Q: What does r²SCAN+rVV10 give for the reaction Ti-O + NH3 → Ti-NH2 + H-O of one molecule with one Ti-O bond in amorphous SrTiO3 (at one 1.83 Å bond picked as typical, with the attacked Ti bonded to 5 O, and the leaving O to 2 Ti and 2 Sr at angles of 90°, 94° and 129° to the bond, in the product) (remark: a learned potential made the glass; other bonds change too; the attacked bond doesn't fully break)?
A: The Bader charge on the attacked Ti atom is 2.25 e, the leaving O Bader charge is -1.38 e, the q_Bader(N of the molecule) is -1.42 e and the AIM charge on the hydrogen atom being transferred is 0.62 e.